Simulation summary

When As2S2Se in R3m, #160 (using the Sb2S2Se cell parameters) is calculated with v2-sregTM, the calculated minimum vertical band gap is 0.682 eV. We ran r2SCAN meta-GGA on ordered Cs0.5Rb0.5LuO2 in P-6m2, #187 and found that its static k value is 15.2. When Au3PS4 in Pmn2_1, #31 is calculated with MACE-MPA-0 (machine-learned potential) (remark: doubtful: it relaxed to a cell whose proportions differ from the given one's by over 8%), the cell volume per atom is 28.6 A^3/atom. When KInO2 in R3m, #160 is calculated with r2SCAN meta-GGA, the formation energy is -1.81 eV/atom. When Mg4Al in I4/m is calculated with PET-MAD-S 1.6 (machine-learned potential), the minimum optical phonon frequency ω_min at the Γ point (imaginary modes negative) is 157.9 cm⁻¹. We ran N12 on ordered Mg0.75Zn0.25O in Pm-3m, #221 (+2% isotropic strain within the (001) plane) and found that its energy relative to the unstrained structure is 6.132 meV atom⁻¹ and its direction-averaged in-plane stress σip (positive for tension) is 5.434 GPa. We ran WC on SrMgZnGa2 in I-4m2, #119 and found that its formation energy is -0.35 eV/atom. We ran DFT (PBEsol) on delafossite AgAlO2 in R-3m (+0.8% biaxial strain in the (0001) plane) and found that its energy relative to the unstrained structure is 1.368 meV atom⁻¹ and its direction-averaged in-plane stress σip (positive for tension) is 2.826 GPa. We ran r2SCAN meta-GGA on α-SnS in Pnma (-2.4% biaxial strain in the (010) plane) and found that its longest S–neighbour distance in the first coordination sphere is 2.649 angstrom. We ran AM05 on scandium(III) sulfide (Sc2S3) in R-3, #148 (at p = 1 GPa) and found that its cell volume per atom is 20.9 A^3/atom. When ordered Mg0.2Zn0.8O in I-4m2, #119 is calculated with DFT (PBEsol), the effective mass of electrons is 0.18 mₑ. When sinoite (disilicon dinitride oxide) (-1.6% isotropic strain within the (100) plane) is calculated with OFR2, the energy relative to the unstrained structure is 5.310 meV atom⁻¹ and the direction-averaged in-plane stress σip (positive for tension) is -4.192 GPa. We ran DFT (PBEsol) on Cd2BeS2Te in I-4m2, #119 and found that its formation energy is -0.53 eV/atom. When ZrSn2 in Cmcm, #63 is calculated with DFT (PBEsol), the calculated band-gap energy is 0.00 eV. When Rb2SrPb2Se4 in C2/m is calculated with DFT (PBEsol), the effective mass of electrons is 0.30 mₑ. We ran PET-OMat-S+D3(BJ) (machine-learned potential) on ordered In0.5Ga0.5Te in P3m1, #156 (-2.4% isotropic strain within the (0001) plane) and found that its energy relative to the unstrained structure is 8.795 meV atom⁻¹ and its direction-averaged in-plane stress σip (positive for tension) is -1.882 GPa.